Calculations on the etch step (*O)2SiF2 + HF(g) + HF(g) → (*O)SiF3 + *OH + HF(g) (HF breaking the Si-O back bond, with a second HF as the proton's relay; once the site has reacted with 1 HF) on α-cristobalite SiO2(101) with a surface NH2 density of 4.9 nm⁻² (1.63 nm² surface cell) with transition-state theory on HSE06-D3(BJ)//r2SCAN+rVV10 with a ωB97M-V cluster correction (remark: r2SCAN+rVV10 missed its lab check on barriers; a higher saddle may lie on the way; the surface is metastable, as it has a lower form) yield a log10 of the elementary-step rate constant in s⁻¹ from the adsorbed state at T = 25 °C of -12.3, a log10 of the elementary-step rate constant in s⁻¹ from the adsorbed state at T = 250 °C of -1.9 and a log10 of the elementary-step rate constant in s⁻¹ from the adsorbed state at T = 600 °C of 3.7.